Calculated properties

amorphous InGaZnO4 of low density (5.53 g/cm³), Zn atom (bonded to 5 O; 3.82 Å from the defect) at an O vacancy (charge +2; the missing O was bonded to 1 Ga and 3 Zn; nearest metals Ga at 2.3 Å, Zn at 2.6 Å, Zn at 3.1 Å, Zn at 3.5 Å and Ga at 3.6 Å); DFT (r2SCAN) (remark: such values missed their lab check; a learned potential made the glass); ⁶⁷Zn quadrupole coupling constant (C_Q) -26.8 MHz; EFG asymmetry parameter η 0.37